{"formula": "TaCoBaO5", "sg": "C2/c", "xc": "HSE06", "calculated least direct gap [eV]": 2.81, "calculated band gap with spin-orbit coupling [eV]": 2.71}
{"formula": "TmKRb2F6", "sg": "C2/m", "xc": "HSE06", "remark": "4f levels left out", "calculated least direct gap [eV]": 8.66}
{"formula": "Ga2Y4O9", "sg": "P2_1/c", "xc": "HSE06", "calculated least direct gap [eV]": 5.34, "calculated band gap with spin-orbit coupling [eV]": 5.34}
{"formula": "elpasolite-type N2H8NaAlF6", "xc": "HSE06", "calculated least direct gap [eV]": 9.07, "calculated band gap with spin-orbit coupling [eV]": 9.06}
{"formula": "HfSr2S4", "sg": "P2_1/m", "xc": "HSE06", "calculated least direct gap [eV]": 3.37, "calculated band gap with spin-orbit coupling [eV]": 3.37, "calculated least direct gap with spin-orbit coupling [eV]": 3.37}
{"formula": "C2H12F6N6Zr", "sg": "P-1", "xc": "r²SCAN+rVV10", "calculated least direct gap [eV]": 5.43}
{"formula": "PuLiCl5", "sg": "C2/c", "xc": "HSE06", "calculated least direct gap [eV]": 2.63}
{"formula": "PdBa2TeO6", "sg": "C2/m", "xc": "HSE06", "calculated least direct gap [eV]": 2.59}
{"formula": "LiAgBa2Br6", "sg": "P21/c", "xc": "r²SCAN+rVV10", "calculated least direct gap [eV]": 3.72}
{"formula": "ScNiSr3O6", "sg": "C2/c", "xc": "HSE06", "calculated least direct gap [eV]": 2.37}
{"formula": "NiThF6", "sg": "Fm-3m", "xc": "HSE06", "calculated least direct gap [eV]": 6.66, "calculated band gap with spin-orbit coupling [eV]": 6.62}
{"formula": "K6O(PO4)Cl", "sg": "F-43m", "xc": "HSE06", "calculated least direct gap [eV]": 3.31, "calculated band gap with spin-orbit coupling [eV]": 3.25}
{"formula": "CdAl2SiO6", "sg": "C2/c", "xc": "HSE06", "calculated least direct gap [eV]": 4.48, "calculated band gap with spin-orbit coupling [eV]": 4.45}
{"formula": "sphalerite zinc monoselenide", "xc": "GW (G0W0@r²SCAN)", "calculated least direct gap [eV]": 2.76, "quasiparticle weight at valence top": 0.78, "quasiparticle weight at conduction bottom": 0.81, "calculated band gap with spin-orbit coupling [eV]": 2.64, "calculated least direct gap with spin-orbit coupling [eV]": 2.64, "experiment": "band gap 2.82 eV (zincblende, direct), band gap 2.7 eV (p-type)"}
{"formula": "WAg2O2F4", "sg": "Pbcn", "xc": "r2SCAN", "calculated least direct gap [eV]": 2.86, "calculated band gap with spin-orbit coupling [eV]": 2.77}
{"formula": "CdTl2SiTe4", "sg": "I-42m", "xc": "r²SCAN+rVV10", "calculated least direct gap [eV]": 0.91, "calculated band gap with spin-orbit coupling [eV]": 0.68}
{"formula": "Na2Cu(SO4)2·6H2O", "sg": "P2_1/c", "xc": "r2SCAN", "calculated least direct gap [eV]": 1.65}
{"formula": "Ti7Fe13O30", "sg": "P1", "xc": "HSE06", "calculated least direct gap [eV]": 1.26}
{"formula": "V2FeBa2O9", "sg": "P2_1/m", "xc": "HSE06", "calculated least direct gap [eV]": 1.80}
{"formula": "Au3K3Cs4O2", "sg": "Immm", "xc": "r2SCAN", "calculated least direct gap [eV]": 0.63, "calculated band gap with spin-orbit coupling [eV]": 0.37}
{"formula": "LaCr3(BO3)4 (lanthanum chromium borate)", "sg": "R32", "xc": "HSE06", "calculated least direct gap [eV]": 4.70}
{"formula": "CdIn4P4S", "sg": "R3m", "xc": "GW (G0W0@r²SCAN)", "calculated least direct gap [eV]": 1.35, "quasiparticle weight at valence top": 0.76, "quasiparticle weight at conduction bottom": 0.78, "calculated band gap with spin-orbit coupling [eV]": 1.32, "calculated least direct gap with spin-orbit coupling [eV]": 1.32}
{"formula": "ZnRb2F5", "sg": "P4/mmm", "xc": "r2SCAN", "calculated least direct gap [eV]": 0.29}
{"formula": "MgLaCsI6", "sg": "P312", "xc": "HSE06", "calculated least direct gap [eV]": 4.20, "calculated band gap with spin-orbit coupling [eV]": 3.85, "calculated least direct gap with spin-orbit coupling [eV]": 3.85}